Calculated properties

At the PBEsol level, a (010)-oriented surface of intermetallic CoCu2Al4 in Cm (5.5-Å-thick slab) shows a net moment of 0.08 μB/atom.